{"formula": "C_Si defect near the SiO₂/4H-SiC interface, polar-face model 3", "case": "Si-face (0001) 4H-SiC/a-SiO₂ interface 1, site 5.1 Å into the SiO₂, bonded to 4 O", "xc": "HSE06", "remark": "one site in one model; includes a wider rearrangement of the stack; its depth differs with its charge; this method missed its lab check", "defect effective U parameter centered on charge state -1 [eV]": 0.40}
{"formula": "alpha-GaN", "case": "Alᵢ, q = +1, defect density 1×10²⁰ cm⁻³, without phonon-carrier scattering, orientational average", "xc": "r2SCAN + T-matrix and Boltzmann transport", "remark": "this method missed its lab check on dopants that give free carriers; the defect's scattering is probably a little low", "κ_L (300 K, massless defect, IFC perturbation only) [W/mK]": 84.9}
{"formula": "clean m-HfO₂(001)", "case": "Cl atom (in Cl3Si; bonded to Si, and to Hf of the surface) of reacted SiCl4 (split into Cl3Si (on Hf and O) and Cl (on Hf)), surface coverage 0.95 nm⁻²", "xc": "HSE06 ΔSCF on r2SCAN+rVV10 geometries", "remark": "its lab check passed, but had no case like this; the surface is metastable, as it has a lower form; includes a rearrangement of the slab; other products may be lower", "Cl 2p3/2 core-level binding energy (CLBE, from the surface's pre-adsorption vacuum level, aligned to one measured peak) [eV]": 205.99}
{"formula": "amorphous In-Zn oxide (In:Zn = 1:2)", "case": "Zn atom (bonded to 4 O at 1.95 to 1.99 Å) (the lower in coupling of 2 such), defect-free, quenched sample 7", "xc": "r²SCAN", "remark": "such values missed their lab check; a learned potential made the glass", "zinc-67 quadrupolar coupling C_Q [MHz]": -10.2, "electric field gradient asymmetry parameter": 0.61}
{"formula": "c-BP", "case": "Ni_B, charge state +1, free-carrier scattering neglected, defect concentration 1 × 10²⁰ cm⁻³", "xc": "r2SCAN + T-matrix and Boltzmann transport", "remark": "this method missed its lab check on dopants that give free carriers; rough, as its electronic state depends on the k-points", "reduction in lattice thermal conductivity at 300 K [%]": 77, "increase in inverse thermal conductivity at 300 K [m K/kW]": 7.1}
{"formula": "Mo3Si", "sg": "Pm-3n", "case": "Pt on Si's site", "xc": "PBEsol on r2SCAN geometries", "remark": "not checked against measurements", "solution energy of Pt relative to bulk Pt and bulk Si [eV]": 0.97}
{"formula": "a-SiO₂ surface, OH coverage 4.1 nm⁻²", "case": "reaction O-H* + O-SiI3* → (O)2SiI2* + HI (later ligand exchange; following O-H* + SiI4 → O-SiI3* + HI; the grafted Si is bonded to one O of the surface), surface supercell of 1.45 nm²", "xc": "transition-state theory on RPBE//r2SCAN+rVV10", "remark": "r2SCAN+rVV10 missed its lab check on barriers; one patch of a glass that a learned potential made", "lg(k/s⁻¹) at 100 °C": -7.3, "lg(k/s⁻¹) at 200 °C": -3.3, "lg(k/s⁻¹) at 300 °C": -0.7, "lg(k/s⁻¹) at 400 °C": 1.1}
{"formula": "a single Mo adatom on monolayer WSe2 under 1.5% of biaxial tension", "xc": "rev-vdW-DF2", "remark": "the same calculation in r2SCAN+rVV10 missed its lab check on metal adatoms; a closer site of lower spin may have been missed", "adatom binding energy relative to the free atom (negative = bound) [eV]": -0.885}
{"formula": "hydroxylated α-Al2O3(1-102), with 4.1 terminal OH and 4.1 bridging OH per nm²", "case": "surface O atom (bonded to H and Al, and to Al of the adsorbate; accepting an H bond from O; level with the adsorbate-free surface's top heavy atom) beside reacted AlMe3 (split into C2H6Al (on Al and O) and CH3 (on Al)), coverage 0.82 per nm²", "xc": "PBEsol ΔSCF on r2SCAN+rVV10 geometries", "remark": "its lab check passed, but had no case like this; other products may be lower", "O 1s core-level binding energy (CLBE, from the surface's pre-adsorption vacuum level, aligned to one measured peak) [eV]": 538.05, "ΔBE(O 1s) vs. the substrate peak [eV]": 2.18}
{"formula": "hexagonal Re", "sg": "P6₃/mmc, no. 194", "case": "freestanding nanowire (growth direction [0001], diameter 0.74 nm), periodic cell containing 13 atoms", "xc": "r²SCAN", "remark": "magnetic here, unlike the bulk, perhaps spuriously", "mean bond-length relaxation (d_relaxed − d_ideal)/d_ideal from the ideal cut [%]": -3.2, "maximum internuclear distance across the wire [Å]": 5.4}
{"formula": "Si0.5Ge0.5(100)-(2×1), with one H on each dimer atom", "case": "etch step (*Ge)2(*SiH)Ge• + IF5(g) → (*Ge)2(*SiH)GeF + IF4(g) (the dangling bond taking F from IF5), 1.22 nm² cell", "xc": "RPBE//r2SCAN+rVV10", "remark": "r2SCAN+rVV10 missed its lab check on barriers; a barrierless path may exist; one random arrangement of the alloy; other bonds change too; semilocal DFT tends to lower or remove radicals' barriers", "reverse barrier from the adsorbed products [eV]": 2.20, "overall activation energy (maximum energy rise from any state to any later state, desorption included) [eV]": 1.06}
{"formula": "glassy In₂O₃", "case": "O atom (bonded to 4 In; 2.85 Å from the defect) at an O vacancy holding one H (charge +1; as H on metal; the missing O was bonded to 4 In; nearest metals In at 2.0 Å, In at 2.4 Å, In at 2.5 Å, In at 2.6 Å and In at 3.4 Å)", "xc": "r²SCAN", "remark": "such values missed their lab check; a learned potential made the glass", "oxygen-17 quadrupolar coupling C_Q [MHz]": -1.67, "electric field gradient asymmetry parameter": 0.39}